crystal, space group, method, E_surf [J/m^2]
rhombohedral LiErS₂(101̄7), R3̄m, r2SCAN, 0.53
rhombohedral Pr₆MoO₁₂(0001), R3̄, r2SCAN, 0.77